## NaAgCo2O4 [C2/m], (010) surface, 5.7 Å film
r²SCAN results
calculated min. direct gap: 0.769 eV